DFT results

| Crystal | Symmetry | System | Theory | Result |
|---|---|---|---|---|
| TiSi2 (titanium disilicide) | Fddd | unsupported nanowire of diameter 0.56 nm with its axis along [001], made, a < b < c setting, 15 atoms per wire unit cell, composition Ti5Si10 | DFT-r2SCAN | broken-bond fraction of the ideal bulk-truncated structure (bulk bonds ≤ 3.06 Å) 48 %; fraction of undercoordinated atoms in the ideal bulk-cut structure 100 % |
| MoSi2 (molybdenum disilicide) | I4/mmm | unsupported nanowire of diameter 0.82 nm with its axis along [110], made, 18 atoms/cell, cell formula Mo6Si12 | DFT-r2SCAN | broken-bond fraction of the ideal bulk-truncated structure (bulk bonds ≤ 3.13 Å) 31 %; fraction of undercoordinated atoms in the ideal bulk-cut structure 89 % |
| NiAl (nickel monoaluminide) | Pm-3m | unsupported nanowire of diameter 0.65 nm with its axis along [111], made, 14 atoms/cell, cell formula Al7Ni7 | DFT-r2SCAN | broken-bond fraction of the ideal bulk-truncated structure (bulk bonds ≤ 2.97 Å) 37 %; fraction of undercoordinated atoms in the ideal bulk-cut structure 86 % |
| RhAl (rhodium aluminide) | Pm-3m | unsupported nanowire of diameter 0.82 nm with its axis along [100], made, 12 atoms/cell, cell formula Al6Rh6 | DFT-r2SCAN | broken-bond fraction of the ideal bulk-truncated structure (bulk bonds ≤ 3.09 Å) 31 %; fraction of undercoordinated atoms in the ideal bulk-cut structure 83 % |